Computed values

According to HSE06 on r2SCAN+rVV10 geometries, polar orthorhombic (Pca21) Hf0.5Zr0.5O2 with Y on 6.25% of the cation sites and compensating vacancies on 1.56% of the O sites ((001) film at 0% biaxial strain, one quasi-random Hf15Zr15Y2O63 cell, lowest unconstrained path found for polarization reversal in 32 formula units) has a calculated E$_{gap}$ (at the transition state) of 5.2 eV.
According to HSE06 on r2SCAN+rVV10 geometries, In-substituted polar orthorhombic HfO$_2$ with In on 18.8% of cation sites and 4.69% of the O sites vacant to compensate it (stress-free, one Hf$_{26}$In$_6$O$_{61}$ SQS, most favourable unconstrained ferroelectric reversal path identified in a cell of 32 f.u.) has a calculated E$_{gap}$ (at the transition state) of 4.4 eV.
At the r2SCAN+rVV10 level, Ti-substituted Pca2₁ Hf$_{0.5}$Zr$_{0.5}$O$_2$, 6.25% of cation sites ((001) film, -1% biaxial strain, one Hf$_{15}$Zr$_{15}$Ti$_2$O$_{64}$ SQS) (remark: not checked against measurements) shows a calculated E$_{gap}$ (counting any defect levels) of 3.4 eV.
At the PBEsol level, Ti-doped m-Hf$_{0.5}$Zr$_{0.5}$O$_2$ (P21/c), 12.5 cat% Ti (zero pressure, one Hf$_{14}$Zr$_{14}$Ti$_4$O$_{64}$ SQS) (remark: not checked against measurements) shows a calculated E$_{gap}$ (counting any defect levels) of 3.0 eV.
At the HSE06 on r2SCAN+rVV10 geometries level, wurtzite SiC, 180° domain wall, (21$\bar{3}$0) wall plane (an IDB* broken by a kink at every 2.5 cells, which steps forward by shifting these kinks along) (remark: not checked against measurements; small changes of the gap are unreliable) shows a calculated E$_{gap}$ (of a single domain, on the supercell's k-mesh) of 3.2 eV, a calculated E$_{gap}$ (with the walls, on the supercell's k-mesh) of 3.3 eV, a valence-band edge shift with respect to the single domain of 0.01 eV and a CBM shift with respect to the single domain of 0.08 eV.
At the PBEsol level, polar orthorhombic (Pca21) Hf0.75Zr0.25O2 with Sc on 6.25% of the cation sites and compensating vacancies on 1.56% of the O sites (stress-free, one quasi-random Hf23Zr7Sc2O63 cell) (remark: not checked against measurements) shows a calculated E$_{gap}$ (counting any defect levels) of 3.5 eV.
At the HSE06 on r2SCAN+rVV10 geometries level, antipolar orthorhombic (Pbca) ZrO2 with Ti on 6.25% of the cation sites (clamped to the polar phase's (001) plane at -3% biaxial strain, in its own lowest orientation, one quasi-random Zr30Ti2O64 cell) (remark: not checked against measurements) shows a calculated E$_{gap}$ (counting any defect levels) of 4.7 eV.
According to RPBE//rev-vdW-DF2, NbCl$_4$ (space group C2/m, #12) (remark: on a k-mesh that can miss the band edges) has a calculated E$_{gap}$ of 1.0 eV.
According to HSE06, Sc-P co-doped m-Hf$_{0.5}$Zr$_{0.5}$O$_2$ (P21/c), 3.12 cat% Sc and 3.12 cat% P (zero pressure, one Hf$_{15}$Zr$_{15}$ScPO$_{64}$ SQS) (remark: not checked against measurements) has a calculated E$_{gap}$ (counting any defect levels) of 5.5 eV.
According to PBEsol, Ca-doped, O-deficient tetragonal HfO$_2$ (P42/nmc) with Ca on 3.12% of cation sites and compensating vacancies on 1.56% of O sites (in-plane lattice fixed to the polar phase's (001) plane at -3% biaxial strain, most stable orientation of this phase, one Hf$_{31}$CaO$_{63}$ special quasirandom structure) (remark: not checked against measurements) has a calculated E$_{gap}$ (counting any defect levels) of 4.0 eV.
According to r2SCAN+rVV10, the 180° domain wall on (10-10) in wurtzite CdS (the zigzag inversion boundary IDB*, at +3% biaxial strain across the polar axis) (remark: not checked against measurements; small changes of the gap are unreliable) has a calculated E$_{gap}$ (of a single domain, on the supercell's k-mesh) of 1.5 eV, a calculated E$_{gap}$ (with the walls, on the supercell's k-mesh) of 1.5 eV, a valence-band edge shift with respect to the single domain of 0.01 eV and a CBM shift with respect to the single domain of 0.01 eV.
At the HSE06 on r2SCAN+rVV10 geometries level, wurtzite-type AlN with magnesium substituted on 16.7% and titanium on 16.7% of the cation sites (zero stress, single Al$_{32}$Mg$_8$Ti$_8$N$_{48}$ SQS, homogeneous polarization switching via the nonpolar h-BN-like phase) shows a calculated E$_{gap}$ (at the transition state) of 1.9 eV.